- LaSe, (001) surface slab, ≈9 Å thick, La → Gd substitution at the outermost La sites: PW91 (remark: doubtful) density of states within about 0.2 eV of the Fermi level 1.350 states/eV per atom, spin polarisation near the Fermi level -71.13 %
- monoclinic ordered Hf₀.₅Ti₀.₅O₂ (001) (space group #13), film thickness 7.7 Å: PBE mean distance to the nearest neighbour 1.948 Å, distance between the film's outermost nuclei 6.087 Å, shortest distance between two atoms 1.844 Å
- hexagonal Ca₃S₂Se (112̄0) (space group #187), film thickness 8.0 Å: r2SCAN calculated smallest direct gap 2.755 eV
- trigonal Sn₂Si₄C₅Ge (space group #156): LDA density of states within about 0.4 eV of the Fermi level 0.123 states/eV per atom
- monoclinic ZrVSe₂Te₂ (space group #6), two-dimensional (2D) nanosheet, 1-layer-thick film: LDA net moment 0.2 μB per atom
- zinc-blende InSb (space group #216), neutral native Sb interstitial, 32-atom supercell: PBEsol calculated widest gap near the Fermi level 0.295 eV, calculated gap between filled and empty levels 0.000 eV [experiment: undoped InSb (zincblende, F-43m): band gap 0.18 eV (298 K)]
- tetragonal Pt₂Si (space group #139), neutral Si-site vacancy, 24-atom supercell: PBEsol density of states within about 0.4 eV of the Fermi level 0.297 states/eV per atom
- alpha-MoSi₂ (100) (space group #139), film thickness 8.0 Å: AM05 work function 4.8 eV [experiment: MoSi2 (I4/mmm): work function 4.73 eV]
- rhombohedral Li₄NI (space group #166), Ni atom occupying a Li lattice site (4-fold site), 6.25% Ni substitution: HSE06 calculated gap between filled and empty levels 1.493 eV, net spin moment of the cell 1 μB, largest spin moment on one atom 0.873 μB
- tetragonal Rb₃PtO₂ (space group #136): PBE calculated band gap 0.0 eV
- ilmenite-type LiNbO₃ (0001), film thickness 18.5 Å: MACE-MPA-0 (machine-learned potential) surface energy 0.4 J/m²
- beta-tridymite SiO₂: PBE energy of formation -2.7 eV per atom [experiment: SiO2 (alpha quartz, P3121): formation enthalpy -910.7 kJ/mol, or -3.146 eV/atom (single crystal, 298.15 K)]
- R-phase BiFeO₃, Ni atom occupying a Fe lattice site, 1 of 6 replaced: optB88-vdW net spin moment of the cell 2 μB, largest spin moment on one atom 3.568 μB
- halite (NaCl): PET-OMat-S (machine-learned potential) bulk modulus 24 GPa [experiment: bulk modulus 23.8 GPa (halite, static compression)]
- A-type Sc₂O₃ (0001), film thickness 11.1 Å: PBEsol ionization potential 7.0 eV
- tetragonal NaFeAs (space group #129), W atom occupying a Na lattice site, 1 of 8 replaced: WC density of states within about 0.4 eV of the Fermi level 0.732 states/eV per atom, net spin moment of the cell 0.000 μB, largest spin moment on one atom 2.159 μB
- hexagonal KRb₂Ti₃P₃Br₆ (space group #189): SevenNet-l3i5 (machine-learned potential) shear modulus (Hill average) 9.71 GPa, Young's modulus (Hill average) 26.72 GPa, highest zone-centre vibration of the computed cell 305.5 cm⁻¹, energy of mixing from RbTiPBr2 and KTiPBr2 in the P-6m2 structure 1.118 meV/atom, Poisson's ratio (Hill average) 0.376
- SiSn (space group Pmm2), (100) surface, 10.7 Å film, hydrogen-capped: HSE06 calculated smallest direct gap 1.490 eV
- trigonal CaCd₂Sb₂ (space group #164), neutral H interstitial, 30-atom cell, μi = μi(pure element): SevenNet-l3i5 (machine-learned potential) defect formation energy 0.3 eV
- orthorhombic PtAgCu₂ (110) (space group #25), film thickness 6.6 Å: LDA (remark: doubtful) density of states within about 0.2 eV of the Fermi level 0.373 states/eV per atom
- HfZrO4 (space group P-4m2), neutral Hf interstitial, 24-atom cell: PBEsol calculated widest gap near the Fermi level 1.978 eV, calculated gap between filled and empty levels 1.066 eV
- trigonal TaWS₄ (space group #164): vdW-DF-C09 density of states within about 0.4 eV of the Fermi level 0.328 states/eV per atom
- monoclinic ordered GeS₀.₂Te₀.₈ (010) (space group #8), film thickness 8.3 Å: revPBE (remark: doubtful: it includes the strain energy of another functional's geometry) surface energy 0.1 J/m²
- cubic double perovskite Ba₂MgWO₆, Nb atom occupying a W lattice site, 1 of 4 replaced: PW91 calculated widest gap near the Fermi level 2.802 eV, calculated gap between filled and empty levels 0.000 eV